crystal, theory, remark, thermodynamic energy threshold E_thr at 0 K [eV]
gas-phase ion-pair formation e⁻ + GaCpCl2 → GaCl2⁻ + Cp⁺ + e⁻, PBE0-D3(BJ)//ωB97X-D3(BJ), not checked against measurements, 7.84
gas-phase dissociative ionization e⁻ + W(NtBu)2 → W(NtBu)⁺ + NtBu + 2 e⁻, B2GP-PLYP-D3(BJ)//ωB97X-D3(BJ), not checked against measurements, 12.32
GeH⁺ formation from gas-phase GeHBr (e⁻ + GeHBr → GeH⁺ + Br + 2e⁻), r2SCAN-D4//ωB97X-D3(BJ), not checked against measurements, 11.53
CoBr₂⁺ formation from gas-phase CoBr₃ (e⁻ + CoBr₃ → CoBr₂⁺ + Br + 2e⁻), ωB97M-V//ωB97X-D3(BJ), not checked against measurements; a ground state's spin is unsure, 11.48